Crystal; Space group; Case; Method; Remark; Result; measured
Sr3Bi2; P-3m1; -; r²SCAN+D4; doubtful: it includes the strain energy of another functional's geometry; ΔH_f -1.08 eV atom⁻¹; -
tetragonal MoPd4; #87; -; SevenNet-l3i5 (machine-learned potential); -; bulk elastic modulus 175 GPa; -
tetragonal AuAlS2; #122; -; r²SCAN+D3(BJ); -; ΔH_f -0.75 eV atom⁻¹; -
tetragonal AgLi2AsS4; #121; -; PET-OMAD-S (machine-learned potential); -; bulk elastic modulus 40 GPa; -
WCu3; Pm-3m; on the lattice of WRu3; HSE03; -; calculated bandgap energy 0.00 eV; -
MnSi2; Fm-3m; -; SCAN; -; total magnetic moment per atom 0.71 Bohr magnetons per atom; -
Ag2Sc2S3Se; C2; -1% biaxial strain in the (001) plane; DFT (PBEsol); without LO-TO splitting; top zone-centre optical mode 354 1/cm; -
tetragonal NbRu2Pt; #123; -; hybrid DFT (HSE06); -; Debye temperature Θ_D from the average sound velocity 499.2 K; -
trigonal BaSnSeO6; #149; -; SevenNet-0+D3(BJ) (machine-learned potential); -; bulk elastic modulus 91 GPa; -
TaNb2HfC4; P3m1; -; r²SCAN+rVV10; -; ΔH_f -0.31 eV atom⁻¹; -
rhombohedral GaSb; #166; -; PET-OMAD-S (machine-learned potential); -; mean atomic volume 28.8 Å3/atom; -
cubic MoIr7; #225; -; DFT (PBEsol); -; "isotropic Poisson ratio (VRH) 0.238; speed of sound (longitudinal, polycrystalline) 5.739 km/s; polycrystalline transverse sound velocity 3.363 km/s; Debye temperature Θ_D from the average sound velocity 459.1 K"; -
orthorhombic Ni5Si; #65; -; rev-vdW-DF2; -; "DOS near E_F (about ±0.2 eV) 1.232 states/eV per atom; DOS spin polarization near E_F -15.86 %; largest local magnetic moment (spin contribution) 0.101 μ_B"; -
Ir; Cmcm; -; DFT (PBEsol); -; calculated bandgap energy 0.00 eV; Ir (fcc, Fm-3m): band gap = 0 eV (a metal, no gap)
trigonal B3PAsSb; #156; pressure: 8 GPa; PBEsol+D3(BJ); -; calculated min. direct gap 1.773 eV; -
cubic AuAl; #198; -; DFT-LDA; -; calculated bandgap energy 0.00 eV; AuAl (phase not stated): band gap = 0 eV (metallic, no gap)
tetragonal BaFeRhP2; #119; uniaxial strain ∥ [001]: +0.5%; PBEsol+DMFT; -; calculated bandgap energy 0.00 eV; -
tetragonal LaAg2Al2; #139; (110) plane strained biaxially by -0.75%; hybrid DFT (HSE06); without LO-TO splitting; top zone-centre optical mode 346 1/cm; -
AlNbO4; F-43m; -; DFT (r2SCAN); -; "minimum optical phonon frequency ω_min at the Γ point (imaginary modes negative) 43.25 1/cm; ε_∞ (isotropic average) 2.224; orientationally averaged refractive index in the long-wavelength limit 1.491; signed birefringence (n_ε − n_ω) 0.000"; -
La2CuGaSb; P4/mmm; -; vdW-DF-cx; -; DOS near E_F (about ±0.2 eV) 0.701 states/eV per atom; -
tetragonal SrMg4; #87; -; SevenNet-l3i5 (machine-learned potential); -; minimum optical phonon frequency ω_min at the Γ point (imaginary modes negative) 72.14 1/cm; -
tetragonal CaRhNiGa2; #119; -; SevenNet-l3i5 (machine-learned potential); -; ΔH_f -0.58 eV atom⁻¹; -
CsMgBeF5; P1; -; DD-RSH-CAM; -; calculated bandgap energy 13.18 eV; -
monoclinic PbB2Se3S; #5; -; DFT-LDA; -; "hole conductivity effective mass (directional harmonic mean) 0.394 mₑ; PbB2Se4–PbB2S4 mixing energy (I422 endmembers as reference) 2.485 meV atom⁻¹"; -
monoclinic Ta5Co; #12; -; DFT (r2SCAN); -; "mass per unit volume 15.97 g/cm3; average distance from each atom to its closest neighbor 2.746 Å; unit-cell parameter a 10.18 Å; cell parameter along the b axis 3.276 Å; unit-cell edge length c 6.335 Å; lattice parameter β (conventional cell) 108.6 degrees"; -
B2 VRu; Pm-3m; +3% biaxial strain in the (110) plane; rev-vdW-DF2; -; "DOS near E_F (about ±0.2 eV) 1.839 states/eV per atom; avg. Fermi velocity v_F 2.743 10⁵ m/s; E_strain 26.00 meV atom⁻¹; mean biaxial stress (tension positive) 9.643 GPa"; -
monoclinic ordered BeGeP1.5As0.5; #5; -; PET-OMat-S (machine-learned potential); -; ΔH_f -0.26 eV atom⁻¹; -
trigonal ZrPt2S5Se; #156; -; HSE06+D3(BJ); -; "C44 29.74 GPa; isotropic Poisson ratio (VRH) 0.203"; -
Sn2Ge2SeTe3; R3m; -; r²SCAN+rVV10; -; ΔH_f -0.19 eV atom⁻¹; -
BaSrTiTe4; P21/m; -; hybrid DFT (HSE06); -; ΔH_f -1.43 eV atom⁻¹; -
orthorhombic WV3C4; #25; -; DFT (PBEsol); -; Debye temperature Θ_D from the average sound velocity 704.4 K; -
tetragonal MgAg2SnTe4; #82; uniaxial strain ∥ [100]: +1.2%; PBE0; -; calculated min. direct gap 1.707 eV; -